First-principles data

[CCSD(T)//ωB97X-D3(BJ)] the gas-phase dissociation HfCl2Br → HfClBr + Cl (remark: not checked against measurements): ΔE_diss(0 K) = 5.10 eV
[ωB97M-V//ωB97X-D3(BJ)] gas-phase release of a singly charged bromine cation from SnBr3⁺ to form SnBr2 (remark: not checked against measurements): dissociation energy D_0 = 4.83 eV
[r2SCAN on PBEsol geometries] VSi2 (space group P6222), Si randomly substituted for V, 3.2 defects per 100 lattice sites, i.e. 10% of the V sublattice: approx. V share of PDOS(EF) = 90 %, approx. Si share of PDOS(EF) = 10 %
[HSE06 on r2SCAN geometries] NbC (space group Fm-3m), W migration by the interstitial mechanism (remark: not checked against measurements; a hybrid on so coarse a k-mesh is unreliable in a metal): migration energy for three-dimensional diffusion = 0.36 eV
[RPBE//rev-vdW-DF2] an adlayer of CO on Ir(111), 1.03 nm² cell: adsorption energy per adsorbate averaged over the adlayer, 13.6 per square nanometre, negative if bound = -1.01 eV, adsorption energy per adsorbate averaged over the adlayer, 15.5 per square nanometre, negative if bound = -0.81 eV
[ωB97X-D3(BJ)] gaseous InH3(C2H4)⁻, doublet, anion of: (ethylene)trihydridoindium: shortest In–H bond length (central atom to ligand) = 1.777 Å, center-to-ligand d_max(In–H) = 1.787 Å, shortest In–C bond length (central atom to ligand) = 2.280 Å, center-to-ligand d_max(In–C) = 3.079 Å, smallest C2H4-In-H angle = 100 degrees, largest C2H4-In-H angle = 122 degrees
[ωB97M-V//r2SCAN+rVV10] adsorbate-free MgO(100), reaction Mg* + TiCl4(g) → [1 Ti in Mg's place, with 2 Cl adsorbed]* + MgCl2(g) at a top Mg atom (originally bonded to 5 O), 1.41 nm² supercell (remark: not checked against measurements): energy change of the conversion reaction = -0.77 eV
[harmonic transition-state theory on RPBE//rev-vdW-DF2] surface reaction CH2NH* → CHNH* + H* on the Si-terminated PtSi(011) surface (axes b < a < c): log10(kf/s⁻¹) at 200 °C = 0.2, log10(kf/s⁻¹) at 300 °C = 2.3, log10(kf/s⁻¹) at 400 °C = 3.9, log10(k_rev/s⁻¹) at 300 °C, per site at unit coverages = 6.0, log10 of the reactive uptake coefficient per gas-surface collision at T = 300 °C = -2.6
[r2SCAN-D4//ωB97X-D3(BJ)] the gas-phase dissociative ionization e⁻ + YCl3(SMe2) → YCl3⁺ + Me2S + 2 e⁻ (remark: not checked against measurements): minimum energy thermochemically required for the reaction at 0 K = 11.60 eV
[r2SCAN molecular dynamics] Al2O3, O primary knock-on atom (PKA), corundum-type, single 42.8 eV recoil event in a cell of 190 atoms at 0 K, primary knock-on atom bonded to 4 Al, launched ~3° off [11-20] and 24° off the vector to a bonded neighbour, aimed to miss the O atom 4.8 Å ahead by 0.2 Å: E_pot(t = 2.51 fs) − E_pot(perfect crystal) = 5.27 eV, E_pot(t = 4.18 fs) − E_pot(perfect crystal) = 16.37 eV, E_pot(t = 5.55 fs) − E_pot(perfect crystal) = 18.94 eV, E_pot(t = 8.64 fs) − E_pot(perfect crystal) = 11.71 eV, E_pot(t = 12.67 fs) − E_pot(perfect crystal) = 19.64 eV, E_pot(t = 18.28 fs) − E_pot(perfect crystal) = 22.30 eV
[RPBE//rev-vdW-DF2] the reaction Ru(CH2CHCHCH)* → Ru* + CH2CHCHCH* on Ru(10-15) (remark: the top lies below the separated reactants or products): Ea from the adsorbed reactant = 0.64 eV
[PBEsol on HSE06 geometries] Al2O3-on-GaN heterostructure with (0001) substrate orientation, interstitial H (charge -1; 2.2 Å into the GaN from the interface at the N face (000-1) of GaN; nearest its centre are H at 0.0 Å, Ga at 1.8 Å and Ga at 1.8 Å) in a stack (remark: atoms' shifts narrowly missed their lab check; one small model of the interface; the glass has partly ordered): defect-induced Ga 2p core-level binding energy shift (initial-state approximation, single atom at 1.8 Å from the defect centre, lower-valued of 2 groups there) = -0.71 eV, initial-state Ga 2p BE shift due to the defect for the atom with the higher of 2 distinct values 1.8 Å from its center = -0.63 eV, defect-induced initial-state Ga 2p CLS of a single atom at 1.9 Å from the centre of the defect = -0.57 eV, initial-state ΔBE(N 1s) due to the defect (avg. of 2 atoms, lower ΔBE of 2 site types 2.3 Å from defect center) = -0.55 eV, initial-state N 1s BE shift due to the defect for the atom with the higher of 2 distinct values 2.3 Å from its center = -0.44 eV, initial-state ΔBE(N 1s) due to the defect (avg. of 2 atoms, lower ΔBE of 2 site types 2.4 Å from defect center) = -0.76 eV
[LAK ΔSCF on r2SCAN geometries] a-InGaZnO4 (cooling rate 3 K/ps), In atom (with a share of the trapped electrons; neighbours O at 2.18, 2.19, 2.30, 2.30 and 2.32 Å; nearest metal Ga at 3.15 Å; 3.68 Å from the defect) at interstitial H (charge -1; as a hydroxyl; nearest metals Ga at 2.4 Å, In at 2.5 Å, In at 2.8 Å, In at 3.2 Å and Zn at 3.3 Å) (remark: not checked against measurements; a learned potential made the glass; it may ionize in a larger cell; metals trap two of the electrons, and in HSE06 such forms are almost never as stable as charge +1; includes a lasting rearrangement of the glass; without the cell's charged background, about 0.2 eV higher per unit of positive charge): indium 3d core-level binding energy minus its mean value in the film without defects = -1.26 eV
[rev-vdW-DF2] CO adsorbate on W(110): adsorption zero-point energy difference, adsorbed minus free state = 0.05 eV, q_Bader(ads) = -1.06 e, change in work function due to adsorption of one adsorbate per 1.14 nm² = 0.16 eV, wavenumber of the stiffest harmonic adsorbate mode = 1396 1/cm
[HSE06 on r2SCAN geometries] amorphous In-Ga-Zn oxide (In:Ga:Zn = 2:1:1), O atom (of a hydroxyl; neighbours Ga at 1.93 Å (which has 5 O), In at 2.08 Å (6 O); H at 0.979 Å; 0.98 Å from the defect) at interstitial H (charge -1; as a hydroxyl; nearest metals Ga at 2.4 Å, In at 2.7 Å, In at 2.9 Å, Zn at 2.9 Å and In at 3.1 Å) (remark: such values missed their lab check; a learned potential made the glass; the structure isn't a minimum in HSE06; it may ionize in a larger cell; metals trap two of the electrons, and in HSE06 such forms are almost never as stable as charge +1; includes a lasting rearrangement of the glass; the sign means little, as η is near 1): ¹⁷O C_Q = 6.75 MHz, quadrupole asymmetry parameter η = 0.88
[r2SCAN + harmonic transition-state theory] TaSi2 (space group P6222), diffusion of interstitial F, fastest diffusion direction, nearly isotropic, p(F2) = 1 bar, assuming a dilute solution and no compound formation (remark: not checked against measurements): log₁₀ of the permeability Φ (atoms m⁻¹ s⁻¹) at 100 °C = -2.7, log₁₀ of the permeability Φ (atoms m⁻¹ s⁻¹) at 400 °C = 6.5, log₁₀ of the permeability Φ (atoms m⁻¹ s⁻¹) at 800 °C = 10.9
[PBEsol + Boltzmann transport] B27 TiSi (remark: the same calculation in r2SCAN missed its lab check): ρph along the a axis at 673 K = 51.3 μΩ·cm, electron-phonon resistivity at 673 K along [010] = 52.2 μΩ·cm, phonon-limited electrical resistivity along c at 673 K = 49.4 μΩ·cm, phonon-limited electrical resistivity at 673 K, averaged over directions = 50.9 μΩ·cm
[r2SCAN + Boltzmann transport with a constant mean free path] SrGaGe (space group P63/mmc), r2SCAN lattice parameters and atomic positions (remark: not checked against measurements): transverse ordinary magnetoresistance Δρ/ρ0 (three-axis mean, B × mean free path = 100 T·nm) = 0.73 %, transverse ordinary magnetoresistance Δρ/ρ0 (three-axis mean, B × mean free path = 1000 T·nm) = 31 %, longitudinal orbital magnetoresistance Δρ/ρ at Bℓ = 100 T nm, averaged over three axes = 0.28 %, longitudinal orbital magnetoresistance Δρ/ρ at Bℓ = 1000 T nm, averaged over three axes = 12 %
[r2SCAN+rVV10] GaF3(01-12) surface with one added formula unit of GaF3, reaction Ga(hfac)* + 2 F* → GaF2(hfac)(g) at the added Ga atom (originally bonded to 6 F), 2.01 nm² supercell (remark: not checked against measurements): energy cost of releasing the etch product from the surface into the gas phase = 2.69 eV
[HSE06+rVV10 on r2SCAN+rVV10 geometries] one copper atom on an unsupported, defect-free monolayer of InSe (remark: the same calculation in r2SCAN+rVV10 missed its lab check): E_bind at the most favourable binding site, free-atom reference, positive when bound = 1.62 eV
[ωB97M-V with measured sublimation enthalpies] reaction MoHCp(CO)3(g) + 5 NH3(g) → Mo(s) + 5 HCN(g) + 3 CO(g) + 8 H2(g) (remark: this method missed its lab check): heat of reaction at 298 K (ΔH) = 9.52 eV
[RPBE at r2SCAN's lattice] monoclinic ZrO2 (space group P21/c), Nb–H complex (Nb_Zr–H_i), charge 0, C1 symmetry, local vibrational mode: the 3rd highest of 3: harmonic wavenumber = 960 1/cm
[r2SCAN+rVV10] Nb grown pseudomorphically on Al(100) (remark: this method missed its lab check on wetting): energy cost per film atom of growing monolayer 1 from strain-free bulk metal (negative when wetting is favoured) = 0.48 eV, energy per atom to add ML 2, referenced to strain-free bulk metal = 0.08 eV, energy per atom to add ML 3, referenced to strain-free bulk metal = 0.11 eV, first-monolayer wetting energy per unit area relative to the bulk metal (negative = wetting) = 0.96 J m⁻², monolayer binding energy per adatom, relative to atoms in vacuum, for the first ML (> 0 if bound) = 6.28 eV, energy of the substrate-capped first monolayer relative to the uncapped overlayer, per film atom = -0.91 eV
[PBE0-D3(BJ)/SMD//B3LYP-D4 with no outer waters] aqueous half-reaction [CrO2(OH)2] + 2 H2O + 3 H⁺ + 3 e⁻ ⇌ [Cr(OH)3(H2O)3] (remark: the same calculation in ωB97M-V/SMD missed its lab check; the method's mean absolute error on like measurements is 0.38 V): standard reduction potential E° versus the standard hydrogen electrode = 1.15 V
[a collision-limit estimate on ωB97M(2)//PBE0-D3(BJ)] gas-phase reaction SiCl3(OAc) → SiCl3 + OAc (remark: not checked against measurements): upper bound on log10(k∞/s⁻¹) at 200 °C = -34.2, upper bound on log10(k∞/s⁻¹) at 300 °C = -24.8, upper bound on log10(k∞/s⁻¹) at 400 °C = -18.2
[transition-state theory on optB88-vdW//r2SCAN+rVV10] amorphous WO3 with 4.1 OH per nm² (a model of tungsten's native oxide), reaction RuCp2 → C10H9Ru* + H* (by C-H scission; RuCp2 = bis(cyclopentadienyl)ruthenium), 1.46 nm² cell, gas at 10 Pa (remark: r2SCAN+rVV10 missed its lab check on sticking probabilities; one patch of a glass that a learned potential made; the product can fall back, so it assumes a further step that takes 1 s; with estimated vibrations): log10 of the site-normalised net rate (s⁻¹) at 150 °C, parallel reactions not considered = -14.6, log10 of the site-normalised net rate (s⁻¹) at 250 °C, parallel reactions not considered = -14.2, log10 of the site-normalised net rate (s⁻¹) at 350 °C, parallel reactions not considered = -14.0, log10 of the site-normalised net rate (s⁻¹) at 450 °C, parallel reactions not considered = -13.8
[RPBE//r2SCAN+rVV10] β-Si3N4(0001) surface with 6.0 NH2/nm² and 6.0 NH/nm², reaction N-BCl2* + N2H4 → N-BCl(NHNH2)* + HCl (co-reactant's ligand exchange; following N-H* + BCl3 → N-BCl2* + HCl; the grafted B is bonded to one NH of the surface), 1.50 nm² supercell (remark: not checked against measurements): energy of adsorption before reaction, with negative values for bound states = -0.39 eV, ΔE_rxn from the separated reactants to the separated products = 0.00 eV, energy of reaction from isolated reactants to adsorbed products, before any product desorbs = -0.09 eV, E_des (product) = 0.09 eV
[hybrid DFT (HSE06)] C-type La2O3, Bi on the La site (Bi_La), substitutional site 8a, coordination number 6 with O ligands, mean bond length at the site 2.45 Å: nearest-neighbour Bi–O distance, charge state +2 = 2.15 Å, displacement of Bi from the lattice site in charge state +2 = 0.00 Å, nearest-neighbour Bi–O distance, charge state 0 = 2.40 Å, displacement of Bi from the lattice site in charge state 0 = 0.01 Å, nearest-neighbour Bi–O distance, charge state -2 = 2.36 Å, displacement of Bi from the lattice site in charge state -2 = 0.86 Å
[PBEsol + transition-state theory with r2SCAN vibrations] Cu atom adsorbed on the Al/Cu-terminated C2/m-CuAl(001) surface, ideal bulk cut, most stable termination, unit cell with β = 125° (remark: the same calculation in r2SCAN missed its lab check on pure metals' adatoms): log10[Dd (cm²/s)] across [0-10] at T = 300 °C = -12.6, decimal logarithm of the thickness-weighted surface mass diffusivity δD in cm³/s at 100 °C, across [0-10], in the stoichiometric crystal = -37.7, decimal logarithm of the thickness-weighted surface mass diffusivity δD in cm³/s at 300 °C, across [0-10], in the stoichiometric crystal = -27.7, decimal logarithm of the thickness-weighted surface mass diffusivity δD in cm³/s at 400 °C, across [0-10], in the stoichiometric crystal = -24.9
[DFT (r2SCAN)] amorphous In-Ga-Zn-O (In:Ga:Zn = 1:1:2), In atom (neighbours O at 2.13, 2.17, 2.18, 2.19, 2.25 and 2.26 Å; nearest metal In at 2.99 Å; 2.72 Å from the defect) at interstitial H (charge +1; as a hydroxyl; nearest metals Zn at 2.5 Å, Zn at 2.6 Å, In at 2.7 Å, In at 2.8 Å and Ga at 2.9 Å) (remark: not checked against measurements; a learned potential made the glass; includes a lasting rearrangement of the glass; without the cell's charged background, about 0.2 eV higher per unit of positive charge; with the core hole its sign may differ): initial-state In 1s binding energy relative to the average for indium in the defect-free film = 0.18 eV, initial-state In 1s core-level shift (CLS) from the same atom's binding energy in the pristine structure = 0.26 eV
[rev-vdW-DF2] bilayer van der Waals heterostructure of WS2 on MoS2 with parallel alignment and AbA BcB stacking order, sites lettered from the bottom, anions in capitals, strained to a common lattice, doped by two symmetric gates, carriers at 300 K, atoms held fixed, steps are vacuum above minus below, each extrapolated to the plane midway between the outermost atoms (remark: the same calculation in r2SCAN+rVV10 missed its lab check): potential step ΔV at 3×10¹³ cm⁻² hole doping = 28.7 mV, potential step ΔV at 1×10¹³ cm⁻² hole doping = -5.4 mV, potential step ΔV at 0.3×10¹³ cm⁻² hole doping = -19.5 mV, potential step at zero carrier density = -26.0 mV, Δφ (0.3×10¹³ electrons/cm²) = -1.3 mV, Δφ (1×10¹³ electrons/cm²) = 50.5 mV
[r2SCAN + transition-state theory] O-vacancy defect in a-In-Ga-Zn-O of metal composition In:Ga:Zn = 1:1:4 (atomic), simulation cell of 156 atoms, sample ID 3 (remark: a learned potential made the glass; not checked against measurements): log₁₀(D / cm² s⁻¹) in charge state +2 at 100 °C = -19.1, log₁₀(D / cm² s⁻¹) in charge state +2 at 200 °C = -15.3, log₁₀(D / cm² s⁻¹) in charge state +2 at 300 °C = -12.8, log₁₀(D / cm² s⁻¹) in charge state +2 at 400 °C = -11.1